Calculated properties

LAK on r²SCAN geometries predicts that a Zn atom (bonded to 4 O; 3.82 Å from the defect) at an O vacancy (charge 0; the missing O was bonded to 3 In; nearest metals In at 1.8 Å, In at 1.9 Å, In at 2.3 Å, Zn at 3.1 Å and Zn at 3.2 Å) in amorphous In-Zn oxide (In:Zn = 1:5) (remark: such values missed their lab check; a learned potential made the glass) has a C_Q(⁶⁷Zn) of 24.3 MHz.